First-principles data

Task: estimate the r2SCAN+rVV10 result for a free-standing (110)-cut membrane of rutile-structured GeO<sub>2</sub> (P42/mnm) comprising 6 cationic layers (2×1 cell, bare, doped with 1 Si for Ge per 36 Å² cell, dopants in the outermost cation layer) (remark: not checked against measurements).
Answer: mean change on doping in the bond vectors of cation layer 1 (counted from the face near the dopants) 0.06 Å, mean change on doping in the bond vectors of cation layer 2 (counted from the face near the dopants) 0.01 Å, mean change on doping in the bond vectors of cation layer 3 (counted from the face near the dopants) 0.01 Å, mean change on doping in the bond vectors of cation layer 4 (counted from the face near the dopants) 0.00 Å, mean change on doping in the bond vectors of cation layer 5 (counted from the face near the dopants) 0.00 Å and mean change on doping in the bond vectors of cation layer 6 (counted from the face near the dopants) 0.00 Å

Q: What does r2SCAN+rVV10 give for a free-standing ZrO<sub>2</sub> slab (parent phase: polar orthorhombic Pca21, orientation: (010), cation layers: 6) (polar axis c, 2×1 cell, bare, doped with 2 Y for Zr and 1 O vacancy per 54 Å² cell, dopants in the outermost cation layer) (remark: not checked against measurements)?
A: The mean change on doping in the bond vectors of cation layer 1 (counted from the face near the dopants) is 0.67 Å, the mean change on doping in the bond vectors of cation layer 2 (counted from the face near the dopants) is 0.29 Å, the mean change on doping in the bond vectors of cation layer 3 (counted from the face near the dopants) is 0.11 Å, the mean change on doping in the bond vectors of cation layer 4 (counted from the face near the dopants) is 0.03 Å, the mean change on doping in the bond vectors of cation layer 5 (counted from the face near the dopants) is 0.01 Å and the mean change on doping in the bond vectors of cation layer 6 (counted from the face near the dopants) is 0.01 Å.